SevenNet-l3i5 (machine-learned potential) run on MgTaAu2 (P4/mmm) finished: formation energy = -0.31 eV per atom
DFT (LDA) run on CsBrCl2 (cesium dichlorobromide) (R-3m) finished: formation energy = -1.39 eV per atom
PET-OMAD-S (machine-learned potential) run on TiVC (Pmn21) finished: formation energy = -0.63 eV per atom
WC run on AgCu2Bi (Pmmn) finished: formation energy = 0.21 eV per atom
DFT-HSE06 run on Mg2NiCu (P4/mmm) (remark: doubtful: it includes the strain energy of another functional's geometry) finished: formation energy = -0.12 eV per atom
DFT-r2SCAN run on CsPS2 (R-3m) finished: formation energy = -0.36 eV per atom
rVV10 run on AgBS2 (C2/c) finished: formation energy = -0.33 eV per atom
DFT-HSE06 run on ordered Na0.5Li1.5BeTe0.5S1.5 (Cm) finished: formation energy = -1.12 eV per atom
DFT-PBEsol run on CaMg2Al2N4 (Cm) finished: formation energy = -1.15 eV per atom
DFT (LDA) run on Mg2HfZn6 (P6/mmm) finished: formation energy = -0.15 eV per atom
mBEEF run on RbCu3SSe (P3m1) finished: formation energy = -0.59 eV per atom
DFT-r2SCAN run on SrScZn2Ga2 (P-3m1) finished: formation energy = -0.55 eV per atom